an O vacancy with added H near the interface of Al-doped HfO2/SiO2 on Si(001), 0.5 Å into the amorphous SiO2 from interface 2, the first interface of SiO2 with HfO2 by HSE06 (remark: one site in one model; one charge is only metastable; includes a wider rearrangement of the stack; this method missed its lab check) => transition level above valence band of Si (+1/0) 1.95 eV
a 6-atom Sb cluster on bare Si(100), with buckled dimers (p(2×2)), unreacted with the surface by HSE06+D3(BJ)//r2SCAN+rVV10 (remark: the same calculation in r2SCAN+rVV10 missed its lab check) => energy of the heaped or upright form less the flat-lying form 0.57 eV
bare MgO(100), etch step SOCl2(g) → Cl (on 1 Mg) + SOCl (on 2 Mg and 1 O), with the surface's Mg-O parted (SOCl2 breaking its S-Cl bond), 1.41 nm² cell by r2SCAN+rVV10 => highest occupied level of the slab (before the step, relative to vacuum) -5.46 eV, lowest unoccupied level of the slab (before the step, relative to vacuum) -1.39 eV, change in the cell's outward dipole (at the transition state, from the surface before the step) -1.07 e Å
amorphous indium zinc oxide with an atomic In:Zn ratio of 5:1, In atom (bonded to 5 O; 3.97 Å from the defect) (the lower in shift of 2 such) at an O vacancy holding one H (charge +1; as H on metal; the missing O was bonded to 3 In and 1 Zn; nearest metals In at 1.8 Å, In at 2.0 Å, Zn at 2.2 Å, In at 2.4 Å and In at 3.4 Å) by r²SCAN (remark: not checked against measurements; a learned potential made the glass; includes a lasting rearrangement of the glass; without the cell's charged background, about 0.2 eV higher per unit of positive charge; with the core hole its sign may differ) => initial-state In 1s binding-energy shift (relative to its element's mean in the defect-free film) -0.22 eV, initial-state In 1s binding-energy shift (relative to the same atom without the defect) 0.16 eV
α-cristobalite SiO2(101) slab bearing 4.9 single silanols (≡Si-OH) per square nanometer of surface, band of the bend of OH bonded to Si (mixed with the Si-O stretch of OH bonded to Si; motion of the slab's own bonds; the lower in wavenumber of 2 such; 4 modes per cell) at the reacting site after the step O-MoOCl3* + H2O → O-MoOCl2(OH)* + HCl (earlier: MoOCl4 binds at O-H and loses Cl as HCl), cell covering 1.6 square nanometres by rev-vdW-DF2 (remark: not checked against measurements; the product may have lower forms) => infrared intensity (per cell, field normal to the surface) 340 km/mol
NiSi [Pnma], randomly placed Pd atoms on Ni sites, 12.0 per 100 lattice sites, or 24% of the Ni sites by PBEsol => typical distance from Pd to the nearest Pd 2.79 Å, typical distance from Pd to the nearest Ni 2.72 Å, typical distance from Pd to the nearest Si 2.37 Å, typical distance from Ni to the nearest Ni 2.68 Å, typical distance from Ni to the nearest Si 2.28 Å, typical distance from Si to the nearest Si 2.63 Å
monoclinic HfO2, Cu(i)-Sc(Hf) pair, global-minimum configuration found for each charge state by HSE06 (remark: not checked against measurements) => lowest principal value of the elastic dipole (positive if it expands the crystal) (charge +2, Fermi level at the valence band top) 2.7 eV, middle principal value of the elastic dipole (positive if it expands the crystal) (charge +2, Fermi level at the valence band top) 7.6 eV, highest principal value of the elastic dipole (positive if it expands the crystal) (charge +2, Fermi level at the valence band top) 12.4 eV
β-Si3N4(0001) (NH2: 6.0 nm⁻², NH: 6.0 nm⁻²), band of the wag of CH2 bonded to two C (mixed with the C-C stretch of CH2 bonded to two C; C-C stretch of CH bonded to two C and Ru; the lower in wavenumber of 2 such; one mode per cell) at the reacting site after the step Ru(chd)(CO)3 → Ru(chd)(CO)2* + CO (chd = 1,3-cyclohexadiene), cell covering 1.5 square nanometres by PBEsol (remark: such values missed their lab check in r2SCAN+rVV10; the product may have lower forms) => harmonic wavenumber 1245 cm-1
gas-phase abstraction from SiH3N(CH3)2 by CF3 to form SiH2N(CH3)2 and CHF3 by r2SCAN-D4//ωB97X-D3(BJ) => reaction enthalpy at 298 K -67.8 kJ/mol
reaction Si2H6* → 2 SiH3* on Co/Si-terminated CoSi(100) precovered with 2.6 acac per nm², 1.56 nm² cell, acac: acetylacetonate by r2SCAN+rVV10//rev-vdW-DF2 (remark: not checked against measurements; the surface itself rearranges; the layer rearranges into a higher form than its reference, and a lower one may exist; it may split as it lands; the slab's lower magnetic state isn't used) => reaction energy (each species adsorbed separately) -0.33 eV
amorphous In-Ga-Zn oxide (In:Ga:Zn = 3:1:1), O atom (bonded to 1 In, 1 Ga and 1 Zn; 2.92 Å from the defect) at an O vacancy with one H 3.9 Å away (charge +1; as H on metal; the missing O was bonded to 1 In and 3 Zn; the metals nearest to the vacant site are Zn at 2.0 Å, Zn at 2.1 Å, Zn at 2.4 Å, In at 2.5 Å and In at 3.0 Å) by r²SCAN (remark: such values missed their lab check; a learned potential made the glass) => quadrupole coupling C_Q of ¹⁷O 4.61 MHz, field-gradient asymmetry η 0.42
substitutional Sb on the Ru site in amorphous Ru50Ti50, avg. over sites by r²SCAN (remark: not checked against measurements; a learned potential made the glass; sites were chosen for an easy hop of the host's atom) => binding energy to a neighbouring Ru vacancy (positive if they attract) 0.42 eV
amorphous Ga2O3, Ga atom (bonded to 5 O; to 6 O without the defect; 2.29 Å from the defect) at an O vacancy with one H 2.6 Å away (charge -1; as H on metal; the missing O was bonded to 4 Ga; the metals nearest to the vacant site are Ga at 1.5 Å, Ga at 1.8 Å, Ga at 2.3 Å, Ga at 2.3 Å and Ga at 3.3 Å) by r²SCAN (remark: not checked against measurements; a learned potential made the glass; metals trap two of the electrons; without the cell's charged background, about 0.2 eV higher per unit of positive charge; with the core hole its sign may differ) => initial-state Ga 1s binding-energy shift (relative to its element's mean in the defect-free film) -0.25 eV, initial-state Ga 1s binding-energy shift (relative to the same atom without the defect) 0.26 eV
Ga3AlP4 [P-43m], interstitial Cr, an ordered alloy by r2SCAN with HSE06 band edges (remark: a lower state may be missing; a charge may not be stable; such peaks were too low in GaN) => emission peak if radiative (electron capture at charge +2) 2.00 eV
the aqueous cleavage of the Sn-O bond of Sn(CH3)(OH)2-OSn(OH)2CH3 (a cluster model of a tin-oxo resist) by oxalic acid, 3 further explicit waters, etchant at 1 mol/L, a path on which the metal first binds the new group by ωB97M-V/C-PCM//B3LYP-D4 (remark: this method missed its lab check; includes the metal's uptake of water; the metal may hold too few waters; forms with a further bridge, which can be much lower, were left out) => Gibbs energy of the reactant complex relative to the separated reactants (25 °C) -32.0 kJ/mol, Gibbs energy of the first transition state relative to the separated reactants (Sn-O forms, 25 °C) -8.2 kJ/mol, Gibbs energy of the first intermediate relative to the separated reactants (with the bond whole and a new group other than water on the metal, 25 °C) -45.8 kJ/mol, Gibbs energy of the second intermediate relative to the separated reactants (with the bond whole and a new group other than water on the metal, 25 °C) -93.5 kJ/mol, Gibbs energy of the third transition state relative to the separated reactants (Sn-O breaks, 25 °C) -57.6 kJ/mol, Gibbs energy of the product complex relative to the separated reactants (25 °C) -76.9 kJ/mol
BH3 on F-precovered Ir(211) (12.8 F/nm²), 1.09 nm² of surface per periodic cell by optB88-vdW//rev-vdW-DF2 (remark: the same calculation in rev-vdW-DF2 missed its lab check on clean surfaces; the layer rearranges into a higher form than its reference, and a lower one may exist; an adsorbed state may be short-lived) => change in adsorption energy from the clean surface (positive if weaker) 0.49 eV
AbBcA BaCcB-stacked bilayer In2S3 (α-In2Se3 structure) with the tetrahedral sides facing outward, at 4 GPa vertical pressure, sites listed from the bottom up, capitals for anions by r2SCAN+rVV10 (remark: not checked against measurements; a layer's own planes slip at some shifts, so it may keep its form only by symmetry) => valence band maximum relative to the vacuum above (at 0.39 of the way from Γ to K) -5.297 eV, share of the valence band maximum on layer 1 from the bottom 50 %, share of the valence band maximum on layer 2 from the bottom 50 %, conduction band minimum relative to the vacuum above (at Γ) -4.178 eV, share of the conduction band minimum on layer 1 from the bottom 52 %, share of the conduction band minimum on layer 2 from the bottom 48 %
Pt(MeCp)Me3 adsorbed on bare wurtzite ZnO(10-10), undissociated, 0.75 molecules/nm² by r2SCAN+rVV10 (remark: partly dissociated, with a bond stretched by over 18%) => net Bader charge on the adsorbate 0.07 e, vacuum level shift on adsorption -0.56 eV
hydroxylated α-Al2O3(0001), with 15.3 bridging OH per nm², reaction O-H* + Mn(EtCp)2 → O-Mn(EtCp)* + EtCpH (first ligand exchange), 1.37 nm² cell by ωB97M-V//r2SCAN+rVV10 (remark: r2SCAN+rVV10 missed its lab check on barriers; crowded by its periodic images; the gas's spin state is unsure) => transition-state energy (relative to the separated reactants) -0.32 eV
the reaction Rh(Me-amd)(CO)2* → Rh(Me-amd)(CO)* + CO* on Rh(111) precovered with 5.1 C2H5 per nm², 1.57 nm² cell, Me-amd: N,N'-dimethylacetamidinate by RPBE//rev-vdW-DF2 (remark: any barrier to entering the layer is left out) => energy of the transition state relative to the gas-phase reactant 1.81 eV
pair of Pt(111) electrodes separated by amorphous Al2O3, model's only O atom bonded to three Al and one Pt in the amorphous Al2O3 in a stack by PBEsol on r2SCAN geometries (remark: atoms' shifts narrowly missed their lab check; one small model of the interface; the shift's zero is unsure by a few tenths of an eV) => initial-state O 1s binding-energy shift (relative to the mean line 3 to 5.5 Å from the metal in the amorphous Al2O3) 0.51 eV
TiRu [Pm-3m, cubic], Rh diffusion by exchange with a vacancy, replacing ruthenium, with a ruthenium-site vacancy as its partner by PBEsol on r2SCAN geometries (remark: the same calculation in r2SCAN missed its lab check; an upper bound) => activation energy of diffusion at a fixed vacancy concentration 4.11 eV
bixbyite In2O3, N(O)-Al(In) pair, charge +2, spin 1/2, on the In site with 6 O at a mean 2.19 Å, about C1 symmetry, nucleus: Al with 4 O at 1.85 to 1.96 Å and 1 N at 1.91 Å, part of the defect, 1.91 Å from the atom with the most spin by DD-PBE0 on HSE06 geometries (remark: the isotropic part lacks core polarization) => isotropic ²⁷Al hyperfine coupling a -22.3 MHz, axial ²⁷Al hyperfine coupling b (A∥ = a + 2b) 1.41 MHz
Al3Ti [I4/mmm, tetragonal], S(i) migration, along the fastest axis, which lies in the (001) plane, S2 pressure of 1 bar, dilute-solution approximation, ignoring compound phases by r2SCAN + harmonic transition-state theory (remark: not checked against measurements; one saddle of the network is mostly a move of host atoms, with an assumed prefactor) => log10 of the permeability in atoms/(m s) (100 °C) -10.9, log10 of the permeability in atoms/(m s) (400 °C) 1.6, log10 of the permeability in atoms/(m s) (800 °C) 7.4